formula  symmetry  case  method  remark  ²⁷Al Fermi contact coupling A_iso [MHz]  ²⁷Al dipolar hyperfine coupling b (A_∥ = a_iso + 2b) [MHz]
wurtzite aluminum nitride  #186  Al_{N}, charge -1, spin 1/2, about Cs symmetry, nucleus: Al with 4 N at 1.86 to 1.90 Å, 4.84 Å from the atom with the most spin, mean of 2 alike  r2SCAN on HSE06 geometries  rough, as it's sensitive to the k-mesh; the isotropic part lacks core polarization  13.3  1.79